Formula  Symmetry  Case  Method  Calculated band gap [eV]
NbNi5  F-43m  external pressure of 6 GPa  rev-vdW-DF2  0.00